PBEsol predicts that substitutional Pb on the Bi site (Pb$_{\mathrm{Bi}}$) (site 2 of 3) in monoclinic Sc$_{3}$Bi$_{2}$Se [No. 12] (1 of 12 replaced) has a density of states within about 0.4 eV of the Fermi level of 0.437 states/eV per atom.
r2SCAN gives substitutional Sn on the Al site (Sn$_{\mathrm{Al}}$) (site 4 of 5) in trigonal InAl$_{5}$P$_{3}$As$_{3}$ [No. 156] (20% Sn-doped) a density of states within about 0.4 eV of the Fermi level of 0.255 states/eV per atom.
PBEsol predicts that monoclinic Hf$_{11}$TiN$_{16}$ [No. 6] has a volume of 11.7 Å³ per atom.
r2SCAN-L predicts that orthorhombic Mg$_{2}$ScSn$_{3}$ [No. 65] has a density of states within about 0.2 eV of the Fermi level of 0.461 states/eV per atom.
r2SCAN gives a tetragonal CaCo$_{4}$In$_{6}$(001) slab [No. 121] (9.5 Å thick layer) a calculated band gap of 0.00 eV.
MS2 predicts that monoclinic Sn$_{2}$Ge$_{5}$Si [No. 6] has a density of states within about 0.4 eV of the Fermi level of 0.050 states/eV per atom.
r2SCAN predicts that Ca4HfPtO8 [P2/m] has a mean electron mass of 1.33 electron masses.
r2SCAN predicts that the (110) surface of Sr3Ca4Zn [P4/mmm] (5.5 Å film) has a density of states within about 0.2 eV of the Fermi level of 1.153 states/eV per atom.
PBEsol predicts that substitutional Al on the Ni site (Al$_{\mathrm{Ni}}$) in tetragonal FePt$_{2}$Ni [No. 123] (1 of 8 replaced) has a lattice constant a of 3.830 Å, a lattice constant c of 3.621 Å, a mean distance from the doped site to its 12 nearest neighbours of 2.683 Å and a change in volume per atom of 0.619 %.
r2SCAN-L predicts that Br substituting for S (site 3 of 3) in WMoS3Se [Pmc21] (1 in 12) (remark: doubtful: it includes the strain energy of another functional's geometry) has a substitution energy of 1.59 eV.
MS-B86bl predicts that a neutral Y interstitial (Y$_{\mathrm{i}}$) in monoclinic Y$_{3}$Zn$_{11}$ [No. 12] (supercell of 28 atoms, under yttrium-rich conditions) (remark: doubtful: it includes the strain energy of another functional's geometry) has a defect formation energy of 2.37 eV.
vdW-DF2 predicts that rhombohedral Li$_{3}$CoO [No. 166] has a net moment of 0.40 μB per atom.
MACE-MPA-0 (machine-learned potential) gives Sc5MnCu4 [P4/mmm] (remark: without LO-TO splitting) a top optical phonon of 177 cm⁻¹.
r2SCAN gives a (110) film of KNa2Sb (about 8 Å thick, with Li for the outermost Na) an ionization potential of 3.50 eV.
SOGGA gives a two-dimensional crystal of trigonal cobalt(II) fluorosulfate [No. 147] (1-layer-thick film) (remark: doubtful: it includes the strain energy of another functional's geometry) an energy of formation of -1.43 eV per atom.
HSE06 gives substitutional Cd on the Ga site (Cd$_{\mathrm{Ga}}$) in tetragonal GaSn$_{2}$Sb [No. 122] (1 of 8 replaced) a density of states within about 0.4 eV of the Fermi level of 0.125 states/eV per atom.
PBEsol predicts that the neutral Ga vacancy (V$_{\mathrm{Ga}}$) in cubic Cr$_{2}$GaSe$_{4}$ [No. 227] (28-atom supercell, referenced to the pure elements) has a defect formation energy of 0.14 eV.
HSE06@PBE gives a monoclinic Ga$_{6}$PAs$_{5}$(010) slab [No. 8] (11.9 Å thick layer) an electron affinity of 3.75 eV.
BLYP gives cubic TiWMn$_{4}$ [No. 216] a density of states within about 0.4 eV of the Fermi level of 1.436 states/eV per atom.
r2SCAN+D3(BJ) predicts that the (110) surface of SrZnGa2 [Cmcm] (8.5 Å film) has a work function of 2.21 eV.
r2SCAN gives the neutral Cr vacancy (Vac$_{\mathrm{Cr}}$) (site 1 of 3) in tetragonal V$_{4}$Cr$_{3}$Ga [No. 123] (32-atom supercell, referenced to the pure elements) a defect formation energy of 2.64 eV.
r2SCAN+D3(BJ) predicts that Ag2CuAl4 [Imm2] has a density of states within about 0.2 eV of the Fermi level of 0.328 states/eV per atom.
HSE06 predicts that substitutional Se on the N site (Se$_{\mathrm{N}}$) in pyrite-type SiN$_{2}$ (1 of 16 replaced) has a calculated widest gap near the Fermi level of 2.800 eV, a calculated gap between filled and empty levels of 1.502 eV, a net spin moment of the cell of 1 μB and a largest spin moment on one atom of 0.312 μB.
r2SCAN gives substitutional Li on the Zn site (Li$_{\mathrm{Zn}}$) in tetragonal YHfZn$_{2}$ [No. 123] (1 of 16 replaced) a density of states within about 0.4 eV of the Fermi level of 0.665 states/eV per atom.